Calculated properties

WRuB4 (space group P-6m2, No. 187), point defect Hf_W, substitution level 1/4 by SCAN (remark: doubtful: it includes the strain energy of another functional's geometry) => ΔE_sub 0.86 eV
Ti2ZnAl (space group P4/mmm) by r2SCAN meta-GGA => unit-cell parameter a 2.812 Å, c 7.884 Å, crystallographic density Dx 5.010 g/cm³, ⟨dNN⟩ 2.787 Å, shortest nearest-neighbor distance 2.778 Å
InGaS2Se (space group Cm, No. 8), (010) surface, 3.8 Å thick film by HSE06 hybrid DFT => ionization potential (IP) 6.67 eV
Zr2PtNi3Si4 (space group P-4m2), neutral Zr-on-Si antisite (site 2 of 3), 40-atom cell by HSE06 hybrid DFT => electronic DOS in a window of about ±0.4 eV centered on the Fermi energy 0.361 states/eV per atom
Li3MgRh4Zn4 (space group Cm) by DFT (PBEsol) => ΔHf -0.26 eV/atom
MgCu6Zn6 (space group P6/mmm), (10-11) surface, 3.8 Å film by r2SCAN meta-GGA => vacuum work function 4.21 eV
Ti10B5CSi4 (space group Pm) by r2SCAN+D3(BJ)-ATM => theoretical bandgap 0.00 eV
Y3IrPtAgIn3 (space group P3, No. 143), neutral point defect In_i, 27 atoms per supercell by HSE06 hybrid DFT => electronic DOS in a window of about ±0.4 eV centered on the Fermi energy 0.408 states/eV per atom
HfZr2W3N6 (space group P3, No. 143) by HSE06 hybrid DFT (remark: doubtful: it includes the strain energy of another functional's geometry) => E_mix (ref. HfWN2 and ZrWN2, both P-6) -0.617 meV/atom
Sc3RuGa3Ge2 (space group P31m, No. 157), point defect Ti_Sc, substitution level 1/9 by optB88-vdW => electronic DOS in a window of about ±0.4 eV centered on the Fermi energy 0.347 states/eV per atom
RaHfO3 (space group Pm-3m, No. 221), neutral point defect V_Ra, 35-atom host supercell, chemical potentials taken from the elemental phases by HSE06 hybrid DFT (remark: doubtful: it includes the strain energy of another functional's geometry) => E_f 10.18 eV
SnGe3Se3Te (space group Cm) by rSCAN (remark: doubtful) => reciprocal of the direction-averaged inverse hole effective mass 0.245 m₀